First-principles data

V2AlC MAX phase (P63/mmc)
functional: r2SCAN
ħω_ph at 50% of cumulative ρ(77 K): 28 meV